DFT results

InₓGa₁₋ₓAs (x = 0.0625)/AlP₁₋ₓSbₓ (x = 0.375) interface, pseudomorphic on In₀.₀₆₂₅Ga₀.₉₃₇₅As(001); HSE06+SOC; conduction band discontinuity ΔE_c (positive if higher in AlP₀.₆₂₅Sb₀.₃₇₅) 0.0983 eV; valence band discontinuity ΔE_v (positive if higher in In₀.₀₆₂₅Ga₀.₉₃₇₅As) 0.0984 eV; theoretical energy gap of In₀.₀₆₂₅Ga₀.₉₃₇₅As 1.17 eV; theoretical energy gap of AlP₀.₆₂₅Sb₀.₃₇₅ 1.37 eV
P-31m SrSb2O6(10-11) on P42/mnm MgF2(101), fit 2; r2SCAN+rVV10 with HSE06 band edges; valence band discontinuity ΔE_v (positive if higher in SrSb₂O₆) 1.64 eV; conduction band discontinuity ΔE_c (positive if higher in SrSb₂O₆) -3.14 eV
trigonal CaCd₂P₂ (0001)/enargite-type Cu₃PSe₄ (010), lattice match 2; r2SCAN+rVV10; W_sep 0.675 J m-2; minimum distance across the interface d_min 2.16 Å; interface dipole potential step ΔV -0.308 eV
Fd-3m HfW2(100) on P-3m1 CaI2(0001); r2SCAN+rVV10 with HSE06 band edges (remark: this method failed a lab check: a barrier's change between two metals on one substrate); Φ_Bn 0.740 eV; Φ_Bp 3.54 eV
P21/c As2S3(010) on P63/mmc LaSeF(10-12); r2SCAN+rVV10; W_sep 0.601 J m-2; minimum distance across the interface d_min 2.93 Å; interface dipole potential step ΔV 0.416 eV
orthorhombic K₂Se₃ (110)/rhombohedral CuAlO₂ (011̄2); r2SCAN+rVV10; W_sep 0.437 J m-2; minimum distance across the interface d_min 2.55 Å; interface dipole potential step ΔV -0.845 eV
Fm-3m TiN(100) on P4/nmm ThOTe(001); r2SCAN+rVV10 (remark: this method failed a lab check: work of separation); W_sep 0.771 J m-2
I4/mmm NbPd3(001) on Fm-3m LaN(100); r2SCAN+rVV10 with HSE06 band edges (remark: this method failed a lab check: a barrier's change between two metals on one substrate); Φ_Bn -0.610 eV; Φ_Bp 1.25 eV